Formula & Space group & Case & Functional & Result \\
\hline
Ca$_{2}$Ag$_{2}$Al$_{3}$ & #12 & $\mathrm{Zn_{Ag}}$, 1 in 12 & r2SCAN & cell length a 10.60 Å; b lattice parameter 4.468 Å; lattice parameter c 7.003 Å; mean dopant-site bond length (CN = 10) 2.970 Å; per-atom volume change ΔV/V$_{0}$ -0.204 % \\
In$_{2}$Ga$_{3}$Al$_{2}$N$_{7}$ & #8 & $\mathrm{Se_{N}}$ (next to 3 Al and 1 Ga), 1 in 21 & r2SCAN & cell length a 10.97 Å; b lattice parameter 3.293 Å; lattice parameter c 9.893 Å; mean dopant-site bond length (CN = 4) 2.370 Å; per-atom volume change ΔV/V$_{0}$ 4.396 % \\
Mg$_{3}$Zn$_{4}$O$_{7}$ & #44 & $\mathrm{Ca_{Mg}}$ (site 2 of 2), 1 in 6 & r2SCAN & cell length a 3.265 Å; b lattice parameter 22.84 Å; lattice parameter c 4.555 Å; mean dopant-site bond length (CN = 4) 2.194 Å; per-atom volume change ΔV/V$_{0}$ 2.771 % \\
YZr$_{4}$Ru$_{5}$ & #123 & - & r2SCAN & cell length a 3.281 Å; lattice parameter c 16.52 Å; ρ 8.956 g/cc; average nearest-neighbor distance 2.809 Å; minimum nearest-neighbour distance 2.759 Å \\